DFT results

[r2SCAN-D4//ωB97X-D3(BJ)] gas-phase ion-pair formation e⁻ + ZnEt2(PMe3) → ZnEt(PMe3)⁺ + C2H5⁻ + e⁻ (remark: not checked against measurements): thermodynamic threshold (T = 0 K) = 7.45 eV
[r2SCAN+rVV10//rev-vdW-DF2] TiSi [Pnma], (110) surface, outer planes as cut: Si/Ti/Ti/Si at depths of 0.0/0.4/0.9/1.3 Å, axes: 6.5 × 3.6 × 5.0 Å (remark: not checked against measurements): vacuum work function = 4.39 eV
[r2SCAN ΔSCF on r2SCAN+rVV10 geometries] amorphous HfO2 with a surface OH density of 6.7 nm⁻², O atom (in C5HF6O2; bonded to C, and to Hf of the surface) of reacted hexafluoroacetylacetone (enol) (split into C5HF6O2 (on Hf) and H (on O)), coverage 0.84 per nm² (remark: its lab check passed, but had no case like this; one small patch, and a learned potential made the glass; other products may be lower): O 1s XPS binding energy referred to the vacuum level of the surface before adsorption and calibrated to a single measured peak = 536.42 eV, ΔE_B(O 1s) relative to the substrate line = 2.07 eV, O 1s initial-state shift vs. the substrate line = 1.34 eV, ΔBE_final(O 1s) vs. substrate peak = 0.73 eV
[PBE0-D3(BJ)] gas-phase reaction Ti(OEt)4 + H2S → Ti(OEt)3(SH) + EtOH (remark: not checked against measurements): enthalpy of reaction at 298 K = 25.6 kJ/mol, entropy of reaction, ΔS_rxn (T = 298 K, P = 1 bar) = 20 J/(mol K)
[r2SCAN-D4//ωB97X-D3(BJ)] product complex of the gas-phase protolysis Cu(Me-amd) + HCl → CuCl + HMe-amd, singlet; HMe-amd: N,N'-dimethylacetamidine, Me-amd: N,N'-dimethylacetamidinate (remark: not checked against measurements): enthalpy minus the summed enthalpies of the isolated reactants, all at 298 K = -291.4 kJ/mol
[r2SCAN+rVV10] α-cristobalite SiO2(101) terminated by 4.9 non-geminal single silanol groups per nm², reaction O-H* + Ta(NMe2)5 → O-Ta(NMe2)4* + HNMe2 (first ligand exchange), 1.63 nm² cell (remark: the saddle may be that of another motion): zero-point correction to the activation barrier (from an intermediate) = 0.00 eV, zero-point vibrational energy (ZPVE) correction to the TS energy, relative to the separated reactants = -0.06 eV
[RPBE//rev-vdW-DF2] (10-10)-oriented Ti5Si3 surface [P63/mcm], outer planes as cut: Ti2Si2/Ti2/Ti2/Si2 at depths of 0.0/1.6/2.2/2.5 Å (remark: not checked against measurements): surface energy σ (at mid-range chemical potentials) = 2.00 J/m²
[ωB97X-D3(BJ)] intermediate in the gas-phase ligand-exchange reaction HfF4 + AlI3 → HfF3I + AlFI2, singlet, with both the old and the new bonds, off the path: r(Al–F) for the bond made in the reaction = 1.76 angstrom, Mayer bond order for the aluminum–fluorine bond established in the course of the reaction = 0.74